Crystal & Case & Method & Remark & Adsorption energy before reaction (negative if bound) [eV] & ΔE$_{rxn}$ from the separated reactants to the separated products [eV] & Reaction energy ΔE, separated reactants → adsorbed products (before desorption) [eV] & Desorption energy E$_{des}$ (gaseous product) [eV] \\
\hline
H-covered Ge(110) & reaction Si2Cl6(g) + H* → SiCl3* + SiHCl3(g) (exchange with a surface group; the two bonds swap partners) at a surface Ge atom, 1.36 nm² cell & rev-vdW-DF2//r²SCAN+rVV10 & not checked against measurements & -0.35 & -0.36 & -0.68 & 0.32 \\